First-principles data

Q: What does r²SCAN+U give for monoclinic F8Mn2Zr (space group C2/m)?
A: The Zr–F nearest-neighbor distance is 2.00 Å and the Mn–F nearest-neighbor distance is 2.09 Å.

Q: What does DFT (r2SCAN) give for tetragonal B2Co2Zr (space group I4/mmm)?
A: The smallest boron–boron separation d_min is 2.04 Å, the Co–B nearest-neighbor distance is 2.06 Å and the Zr–B nearest-neighbor distance is 2.65 Å.

Q: What does r²SCAN+U give for monoclinic Li2O39V18 (space group C2/m)?
A: The V–O nearest-neighbor distance is 1.62 Å and the Li–O nearest-neighbor distance is 1.96 Å.

Task: estimate the DFT (r2SCAN) result for hexagonal Ca5Pb3 (space group P6_3mc).
Answer: Ca–Pb nearest-neighbor distance 3.13 Å

Task: estimate the DFT (r2SCAN) result for monoclinic GaSc8Sn2 (space group C2/m).
Answer: Sc–Ga nearest-neighbor distance 2.73 Å and Sc–Sn nearest-neighbor distance 2.92 Å

Task: estimate the r²SCAN+U result for BaMgWF7 (space group P21/c).
Answer: Mg–F nearest-neighbor distance 1.91 Å, W–F nearest-neighbor distance 2.04 Å and Ba–F nearest-neighbor distance 2.62 Å

Task: estimate the r²SCAN+rVV10 result for RbTlTe (space group Pnma).
Answer: Tl–Te nearest-neighbor distance 3.19 Å and Rb–Te nearest-neighbor distance 3.71 Å

Task: estimate the DFT (r2SCAN) result for orthorhombic BaMg3Rh2 (space group Cmcm).
Answer: Mg–Rh nearest-neighbor distance 2.66 Å and Ba–Mg nearest-neighbor distance 3.26 Å

Task: estimate the DFT (r2SCAN) result for tetragonal Ga8PdSc2 (space group P4/mmm).
Answer: Pd–Ga nearest-neighbor distance 2.53 Å, smallest gallium–gallium separation d_min 2.81 Å and Sc–Ga nearest-neighbor distance 2.87 Å

Task: estimate the r²SCAN+rVV10 result for C10H9Br4N3Pt (space group P21/m).
Answer: N–H nearest-neighbor distance 1.02 Å, C–H nearest-neighbor distance 1.08 Å, C–N nearest-neighbor distance 1.35 Å, Pt–N nearest-neighbor distance 2.07 Å and Pt–Br nearest-neighbor distance 2.47 Å

Task: estimate the DFT (r2SCAN) result for orthorhombic B7Co4Nb3 (space group Cmcm).
Answer: smallest boron–boron separation d_min 1.74 Å, Co–B nearest-neighbor distance 2.03 Å and Nb–B nearest-neighbor distance 2.38 Å

Q: What does DFT (r2SCAN) give for tetragonal CaRh3Zr2 (space group P4/mmm)?
A: The Zr–Rh nearest-neighbor distance is 2.71 Å and the Ca–Rh nearest-neighbor distance is 3.14 Å.

Q: What does DFT (r2SCAN) give for hexagonal BiC2InSc4 (space group P-6m2)?
A: The Sc–C nearest-neighbor distance is 2.27 Å, the Sc–Bi nearest-neighbor distance is 3.20 Å and the Sc–In nearest-neighbor distance is 3.21 Å.

Q: What does DFT (r2SCAN) give for LaFeSi (space group Pnma)?
A: The Fe–Si nearest-neighbor distance is 2.51 Å and the La–Fe nearest-neighbor distance is 2.98 Å.

Q: What does r²SCAN+rVV10 give for orthorhombic Ag2HfK2S4 (space group C222)?
A: The Hf–S nearest-neighbor distance is 2.40 Å, the Ag–S nearest-neighbor distance is 2.56 Å and the K–S nearest-neighbor distance is 3.38 Å.

Q: What does r²SCAN+rVV10 give for TlS2O6F2 (space group P-3)?
A: The S–O nearest-neighbor distance is 1.45 Å, the S–F nearest-neighbor distance is 1.56 Å and the Tl–O nearest-neighbor distance is 2.48 Å.

Task: estimate the DFT (r2SCAN) result for tetragonal Ag12Al3Mg (space group P4/mmm).
Answer: smallest silver–silver separation d_min 2.85 Å, Ag–Al nearest-neighbor distance 2.85 Å and Mg–Ag nearest-neighbor distance 2.90 Å

Q: What does DFT (r2SCAN) give for orthorhombic GaInMgO4 (space group Imma)?
A: The Ga–O nearest-neighbor distance is 1.88 Å, the Mg–O nearest-neighbor distance is 2.09 Å and the In–O nearest-neighbor distance is 2.15 Å.

Task: estimate the r²SCAN+rVV10 result for monoclinic C7H9CuMo3N5O10 (space group P2_1/m).
Answer: N–H nearest-neighbor distance 1.01 Å, C–H nearest-neighbor distance 1.08 Å, C–N nearest-neighbor distance 1.31 Å, Mo–O nearest-neighbor distance 1.69 Å and Cu–O nearest-neighbor distance 1.93 Å

Task: estimate the DFT (r2SCAN) result for orthorhombic Au2La3Y (space group Pmc2_1).
Answer: La–Au nearest-neighbor distance 2.98 Å and Y–Au nearest-neighbor distance 2.99 Å

Q: What does DFT (r2SCAN) give for K2IrBr2F4 (space group C2/m)?
A: The Ir–F nearest-neighbor distance is 1.94 Å, the Ir–Br nearest-neighbor distance is 2.49 Å and the K–F nearest-neighbor distance is 2.73 Å.

Q: What does DFT (r2SCAN) give for trigonal CEr2F2 (space group P-3m1)?
A: The Er–F nearest-neighbor distance is 2.35 Å and the Er–C nearest-neighbor distance is 2.47 Å.

Task: estimate the r²SCAN+rVV10 result for monoclinic GeI8In2 (space group C2/m).
Answer: In–I nearest-neighbor distance 2.69 Å and Ge–I nearest-neighbor distance 3.00 Å

Q: What does DFT (r2SCAN) give for tetragonal AtF5Pb2Ra (space group P4/nmm)?
A: The Pb–F nearest-neighbor distance is 2.30 Å, the Ra–F nearest-neighbor distance is 2.86 Å and the Pb–At nearest-neighbor distance is 3.67 Å.

Q: What does r²SCAN+rVV10 give for monoclinic At4CsLi3 (space group Pm)?
A: The Li–At nearest-neighbor distance is 2.81 Å and the Cs–At nearest-neighbor distance is 3.91 Å.

Task: estimate the DFT (r2SCAN) result for orthorhombic InSn3Ti12 (space group Pmmm).
Answer: smallest titanium–titanium separation d_min 2.63 Å, Ti–Sn nearest-neighbor distance 2.94 Å and Ti–In nearest-neighbor distance 2.95 Å

Q: What does r²SCAN+rVV10 give for SbBr3 (space group Pnma)?
A: The Sb–Br nearest-neighbor distance is 2.54 Å.

Q: What does r²SCAN+rVV10 give for triclinic CsS2SeTi (space group P-1)?
A: The Ti–S nearest-neighbor distance is 2.29 Å, the smallest selenium–selenium separation d_min is 2.41 Å and the Cs–S nearest-neighbor distance is 3.50 Å.

Q: What does DFT (r2SCAN) give for tetragonal Al2BaIn2 (space group P4/nmm)?
A: The In–Al nearest-neighbor distance is 2.74 Å and the Ba–In nearest-neighbor distance is 3.65 Å.

Task: estimate the DFT (r2SCAN) result for NdVGe3 (space group P63/mmc).
Answer: smallest germanium–germanium separation d_min 2.54 Å, V–Ge nearest-neighbor distance 2.56 Å and Nd–Ge nearest-neighbor distance 3.12 Å

Q: What does r²SCAN+rVV10 give for CsLiThTe3 (space group Cmcm)?
A: The Li–Te nearest-neighbor distance is 2.77 Å, the Th–Te nearest-neighbor distance is 3.12 Å and the Cs–Te nearest-neighbor distance is 3.81 Å.

Task: estimate the DFT (r2SCAN) result for Sc2VIr5B2 (space group P4/mbm).
Answer: Ir–B nearest-neighbor distance 2.19 Å, V–Ir nearest-neighbor distance 2.64 Å and Sc–B nearest-neighbor distance 2.66 Å